Pb4CdS5 (space group I4, tetragonal) by WC → orientationally averaged effective hole mass (harmonic average) 0.369 m₀